Calculated properties

## Co in P6_3/mmc, He hopping between interstitial positions, ferromagnetic state
RPBE results
remark: not checked against measurements
migration barrier for diffusion along [001] (without zero-point energy): 0.06 eV
migration barrier for diffusion along [001] (with zero-point energy): 0.01 eV

## TiSi2 in Cmcm, P hopping between interstitial positions, resting state: P_Si + kicked-out Si
PBEsol on rescaled r²SCAN geometries results
remark: not checked against measurements; the lowest interstitial has a host atom off its site, which may take a high barrier to reach; in the undisturbed crystal it would dissolve less, bind to vacancies more strongly and perhaps move faster; a lower path may have been missed; reaching this path from the most stable site may cost more
migration barrier for diffusion along [001] (without zero-point energy): 0.77 eV
migration barrier for diffusion along [001] (with zero-point energy from r2SCAN): 0.77 eV